A neutral S-on-Sb antisite in Bi2Sb2STe5 (P-1) (30-atom cell, from the pure elements) was studied in PET-OMat-S+D3(BJ) (machine-learned potential), where its formation energy equals 1.05 eV.